| Formula | Symmetry | experiment | Method | Result |
|---|---|---|---|---|
| alpha-Sr | - | a = 6.08 Å (fcc), density = 2.5 g/cm³ (293 K) | DFT (r2SCAN) | lattice constant a 6.097 Å; density 2.568 g/cm³; mean distance to the nearest neighbour 4.311 Å; shortest distance from Sr to another atom 4.311 Å |
| AlB2N3 | #156 | - | DFT (r2SCAN) | lattice constant a 2.752 Å; lattice constant c 6.763 Å; density 3.392 g/cm³; mean distance to the nearest neighbour 1.593 Å; shortest distance from N to its first shell of neighbours 1.522 Å |